At the r2SCAN level, rhodium monotelluride deposited on SiGe(110) shows a γ_int of -0.31 J/m².
At the r2SCAN level, AuCu on β-Ga2O3(010) shows a γ_int of 1.85 J/m².
According to r2SCAN, hafnium digermanide deposited on 3C-SiC(110) has a γ_int of 1.86 J/m².
According to r2SCAN, V2H on 6H-SiC(0001) has a γ_int of 1.37 J/m².
According to r2SCAN, rhodium silicide deposited on silicon(110), with segregated Ti has a γ_int of 0.82 J/m².
At the r2SCAN level, nickel monophosphide deposited on InGaP2(001) shows a γ_int of 1.16 J/m².
According to r2SCAN, Ta3B4 deposited on diamond(100) has a γ_int of 4.34 J/m².
According to r2SCAN, VNi3 on AlN(10-10) has a γ_int of 2.15 J/m².
At the r2SCAN level, tungsten digermanide deposited on indium arsenide (100) shows a γ_int of 1.15 J/m².
According to r2SCAN, LaPd5 deposited on aluminum phosphide (001) has a γ_int of 0.02 J/m².
According to r2SCAN, IrGe deposited on α-Ga2O3(11-20) has a γ_int of 0.69 J/m².
According to r2SCAN, Ag on Ga2AsSb(110) has a γ_int of 0.67 J/m².
At the r2SCAN level, Ni2In3 deposited on InGaAs2(001) shows a γ_int of 0.83 J/m².
According to r2SCAN, Ag3Sb deposited on Cd2SeTe(110) has a γ_int of 0.52 J/m².
According to r2SCAN, Lu3Si5 deposited on diamond(111) has a γ_int of 2.62 J/m².
At the r2SCAN level, ErSi on AlP(110) shows a γ_int of -0.35 J/m².